PBEsol ΔSCF on r²SCAN+rVV10 geometries predicts that a C atom (in C4H10Al; bonded to 2 H, C and Al; one of 2 alike) of reacted AlEt3 (split into C4H10Al (on O) and C2H5 (on Si)) on dried amorphous SiO$_{2}$ substrate with exposed, strained silicon sites and 1.4 × 10¹⁴ free OH groups per cm² (coverage 0.69 per nm²) (remark: not checked against measurements; one small patch, and a learned potential made the glass; the surface is metastable, as it has a lower form; other products may be lower) has a ΔBE(C 1s) vs. C bonded to 2 H, C and Al in AlEt3(g) of -0.23 eV.